DFT results

Crystal & System & Theory & Remark & Result \\
\hline
Ru_Al defect 4.4 Å beneath the Al/Ir-terminated (110) surface of IrAl & - & rev-vdW-DF2 & - & Ru height above the topmost atoms of the clean surface -4.35 Å; off-center displacement of Ru 0.04 Å; shortest Ru–Ir distance 2.59 Å; shortest Ru–Al distance 2.95 Å; Bader effective charge of Ru 0.09 e; maximum host-atom displacement Δr$_{max}$ 0.09 Å \\
Ru substituting for one Mo atom 0.7 Å beneath the stepped Mo(321) surface & - & rev-vdW-DF2 & - & Ru height above the topmost atoms of the clean surface -0.86 Å; off-center displacement of Ru 0.12 Å; shortest Ru–Mo distance 2.53 Å; Bader effective charge of Ru -0.70 e; maximum host-atom displacement Δr$_{max}$ 0.05 Å \\
substitutional Ru on one Si site 5.3 Å below the Si-terminated ZrSi$_{2}$(021) surface & axes c < a < b, Ru relaxes off the site & rev-vdW-DF2 & - & Ru height above the topmost atoms of the clean surface -3.40 Å; off-center displacement of Ru 1.89 Å; shortest Ru–Si distance 2.27 Å; Bader effective charge of Ru -1.55 e; maximum host-atom displacement Δr$_{max}$ 0.31 Å \\
Ru in place of one Co atom 4.0 Å below the ferromagnetic Co(0001) surface & - & rev-vdW-DF2 & - & Ru height above the topmost atoms of the clean surface -3.94 Å; off-center displacement of Ru 0.02 Å; shortest Ru–Co distance 2.48 Å; Bader effective charge of Ru -0.21 e; change in the slab's magnetic moment -1.5 μB; maximum host-atom displacement Δr$_{max}$ 0.07 Å \\
substitutional Ru at the Si site 0.6 Å below the Co/Si-terminated CoSi(100) surface & - & rev-vdW-DF2 & - & Ru height above the topmost atoms of the clean surface -0.68 Å; off-center displacement of Ru 0.07 Å; shortest Ru–Co distance 2.32 Å; shortest Ru–Si distance 2.64 Å; Bader effective charge of Ru -0.15 e; maximum host-atom displacement Δr$_{max}$ 0.11 Å \\
Ru substituting for one Si atom at a depth of 2.5 Å in Si-terminated tetragonal WSi$_{2}$(112) & - & rev-vdW-DF2 & - & Ru height above the topmost atoms of the clean surface -2.27 Å; off-center displacement of Ru 0.27 Å; shortest Ru–Si distance 2.48 Å; shortest Ru–W distance 2.49 Å; Bader effective charge of Ru -0.54 e; maximum host-atom displacement Δr$_{max}$ 0.51 Å \\
Ru in place of one N atom 4.3 Å below the TiN(100) surface & - & rev-vdW-DF2 & - & Ru height above the topmost atoms of the clean surface -4.16 Å; off-center displacement of Ru 0.13 Å; shortest Ru–Ti distance 2.28 Å; Bader effective charge of Ru -1.17 e; maximum host-atom displacement Δr$_{max}$ 0.39 Å \\
Ru_Ta defect 1.3 Å beneath the Al-terminated (110) surface of Al$_{3}$Ta & - & rev-vdW-DF2 & - & Ru height above the topmost atoms of the clean surface -1.48 Å; off-center displacement of Ru 0.22 Å; shortest Ru–Al distance 2.48 Å; Bader effective charge of Ru -2.26 e; maximum host-atom displacement Δr$_{max}$ 0.08 Å \\
Ru in place of one Si atom in the top plane of the Ru/Si-terminated CsCl-type RuSi(110) surface & - & rev-vdW-DF2 & - & Ru height above the topmost atoms of the clean surface 0.07 Å; off-center displacement of Ru 0.07 Å; shortest Ru–Si distance 2.63 Å; interatomic distance between Ru and the closest other Ru 2.65 Å; Bader effective charge of Ru -0.06 e; maximum host-atom displacement Δr$_{max}$ 0.31 Å \\
Ru substituting for one Pd atom in the first layer of the Pd(100) surface & - & rev-vdW-DF2 & magnetic, but relaxed without spin & Ru height above the topmost atoms of the clean surface -0.23 Å; off-center displacement of Ru 0.23 Å; shortest Ru–Pd distance 2.60 Å; Bader effective charge of Ru 0.29 e; maximum host-atom displacement Δr$_{max}$ 0.13 Å \\
Ru_Nb defect 1.2 Å beneath the Si-terminated (10-12) surface of NbSi$_{2}$ & - & rev-vdW-DF2 & - & Ru height above the topmost atoms of the clean surface -1.42 Å; off-center displacement of Ru 0.24 Å; shortest Ru–Si distance 2.44 Å; Bader effective charge of Ru -0.69 e; maximum host-atom displacement Δr$_{max}$ 0.16 Å \\
Ru in place of one W atom 3.1 Å below the W(100) surface & - & rev-vdW-DF2 & - & Ru height above the topmost atoms of the clean surface -3.07 Å; off-center displacement of Ru 0.01 Å; shortest Ru–W distance 2.73 Å; Bader effective charge of Ru -0.63 e; maximum host-atom displacement Δr$_{max}$ 0.04 Å \\
Ru in place of one Rh atom in the top plane of the Rh(110) surface & - & rev-vdW-DF2 & - & Ru height above the topmost atoms of the clean surface -0.06 Å; off-center displacement of Ru 0.06 Å; shortest Ru–Rh distance 2.54 Å; Bader effective charge of Ru 0.16 e; maximum host-atom displacement Δr$_{max}$ 0.04 Å \\
Ru_Ni defect 5.0 Å beneath the Ni/Si-terminated (010) surface of NiSi & indices refer to a cell with b < a < c & rev-vdW-DF2 & - & Ru height above the topmost atoms of the clean surface -4.96 Å; off-center displacement of Ru 0.03 Å; shortest Ru–Si distance 2.33 Å; shortest Ru–Ni distance 2.71 Å; Bader effective charge of Ru -1.05 e; maximum host-atom displacement Δr$_{max}$ 0.09 Å \\
single Ru-for-Ti substitution 4.7 Å under the terminating Si plane of C54 TiSi$_{2}$(111) & indices refer to a cell with a < b < c & rev-vdW-DF2 & the clean surface is partly reconstructed & Ru height above the topmost atoms of the clean surface -4.74 Å; off-center displacement of Ru 0.06 Å; shortest Ru–Si distance 2.52 Å; Bader effective charge of Ru -0.68 e; maximum host-atom displacement Δr$_{max}$ 0.13 Å \\
Ru in place of one Ni atom in the top plane of the ferromagnetic Ni(111) surface & - & rev-vdW-DF2 & - & Ru height above the topmost atoms of the clean surface 0.05 Å; off-center displacement of Ru 0.05 Å; shortest Ru–Ni distance 2.48 Å; Bader effective charge of Ru -0.05 e; change in the slab's magnetic moment 0.5 μB; maximum host-atom displacement Δr$_{max}$ 0.03 Å \\
Ru in place of one Si atom 2.7 Å below the Si-terminated hexagonal MoSi2(10-11) surface & - & rev-vdW-DF2 & - & Ru height above the topmost atoms of the clean surface -2.54 Å; off-center displacement of Ru 0.23 Å; shortest Ru–Si distance 2.50 Å; shortest Ru–Mo distance 2.55 Å; Bader effective charge of Ru -0.60 e; maximum host-atom displacement Δr$_{max}$ 0.22 Å \\
substitutional Ru at a site 2.2 Å below the Ta(110) surface & - & rev-vdW-DF2 & - & Ru height above the topmost atoms of the clean surface -2.28 Å; off-center displacement of Ru 0.03 Å; shortest Ru–Ta distance 2.69 Å; Bader effective charge of Ru -1.19 e; maximum host-atom displacement Δr$_{max}$ 0.13 Å \\
Ni$_{2}$Si(100) (δ phase, Ni termination) with Ru on one top-plane Ni site & indices refer to a cell with b < a < c & rev-vdW-DF2 & - & Ru height above the topmost atoms of the clean surface 0.21 Å; off-center displacement of Ru 0.21 Å; shortest Ru–Si distance 2.35 Å; shortest Ru–Ni distance 2.61 Å; Bader effective charge of Ru -0.52 e; maximum host-atom displacement Δr$_{max}$ 0.08 Å \\
substitutional Ru at the Ti site 0.2 Å below the Si/Ti-terminated Ti$_{5}$Si$_{3}$(0001) surface & - & rev-vdW-DF2 & - & Ru height above the topmost atoms of the clean surface -0.57 Å; off-center displacement of Ru 0.48 Å; shortest Ru–Si distance 2.46 Å; shortest Ru–Ti distance 2.65 Å; Bader effective charge of Ru -1.03 e; maximum host-atom displacement Δr$_{max}$ 0.12 Å \\
Ru_Ir defect 3.5 Å beneath the Si-terminated (011) surface of IrSi & indices refer to a cell with b < a < c & rev-vdW-DF2 & - & Ru height above the topmost atoms of the clean surface -3.55 Å; off-center displacement of Ru 0.13 Å; shortest Ru–Si distance 2.40 Å; shortest Ru–Ir distance 2.85 Å; Bader effective charge of Ru -0.62 e; maximum host-atom displacement Δr$_{max}$ 0.22 Å \\